DFT-r2SCAN predicts that crystalline Ta3Pt on an a-Al2O3 substrate, with 2 O/nm² at the interface (remark: a learned potential made the glass) has a separated-electrode WF of 4.694 eV and a work of adhesion Wad for rigid separation of 3.019 J/m^2.